Simulation summary

DFT (PBEsol) predicts that AgCuIn2 in Pmm2 has a lowest optical phonon at the zone centre (negative if imaginary) of 35.62 cm⁻¹. DFT (PBEsol) predicts that Cd2ZnS3 in I-4m2 has a lowest optical phonon at the zone centre (negative if imaginary) of 47.65 cm⁻¹, a mean lattice thermal conductivity at 300 K of 10.03 W/(m K), a lattice thermal conductivity across the c axis at 300 K of 10.86 W/(m K) and a mean lattice thermal conductivity at 300 K with a single isotope of each element of 10.52 W/(m K). DFT-LDA predicts that wurtzite ZnS in P6_3mc ((0001)-plane biaxial strain: +2.25%) has a lowest optical phonon at the zone centre (negative if imaginary) of 68.50 cm⁻¹. PET-OMAD-S (machine-learned potential) gives HfPdSi in F-43m a lowest optical phonon at the zone centre (negative if imaginary) of 196.9 cm⁻¹, a mean lattice thermal conductivity at 300 K of 35.53 W/(m K) and a mean lattice thermal conductivity at 300 K with a single isotope of each element of 36.94 W/(m K).